[r2SCAN] Cs₂OsCl₅Br [I4mm], point defect S_{Br}, site fraction 1/4: lattice constant a = 7.358 Å, lattice constant c = 10.40 Å, mean distance from the doped site to its nearest neighbour = 2.180 Å, change in volume per atom = -0.011 %
[PBEsol] Ga₂SSe₂ [Imm2], point defect v_{Ga} (q = 0), calculated in a cell of 45 atoms: net spin moment of the cell = 1 μB, largest spin moment on one atom = 0.261 μB
[HSE06] BaPtNiAl5 [Imm2], (100) surface, 6.2 Å film (remark: doubtful: it includes the strain energy of another functional's geometry): surface energy = 1.26 J/m²
[HSE06] GaAl₂As₃ [Cmc2₁], (110) face, d_slab = 12.0 Å: theoretical smallest direct gap = 2.263 eV
[N12] potassium hexafluoroplatinate(V) [R-3], (11-20) face, d_slab = 11.2 Å: work function = 8.52 eV
[PBEsol] Ba₃LaTi₄O₁₂ [P4/mmm], point defect v_{Ba} (q = 0) (site 1 of 3), calculated in a cell of 40 atoms: mean outward shift of the defect site's first shell of neighbours = 0.060 Å, largest shift of a host atom = 0.145 Å
[r2SCAN] Fe₆Co₅Ni [P-3m1], (10-10) face, d_slab = 10.3 Å: magnetic moment = 2.34 μB per atom
[r2SCAN+rVV10] Ta₇Cr₆ [R-3m], (10-11) face, d_slab = 12.6 Å: density of states within about 0.2 eV of the Fermi level = 0.924 states/eV per atom
[LDA] MnRhSi [Pnma]: density of states within about 0.4 eV of the Fermi level = 0.691 states/eV per atom, spin polarisation near the Fermi level = -22.67 %, largest spin moment on one atom = 2.932 μB
[PBEsol] BiRhBr6, neutral Rh vacancy in a sheet, 32-atom cell: net spin moment of the cell = 2.999 μB, largest spin moment on one atom = 0.258 μB
[PET-MAD-S 1.6 (machine-learned potential)] SrMgZn [P-6m2], point defect Cu_{Zn}, site fraction 1/12: substitution energy = 0.37 eV
[HSE06] Hf₅ZrN₅ [C2/m]: density of states within about 0.4 eV of the Fermi level = 0.297 states/eV per atom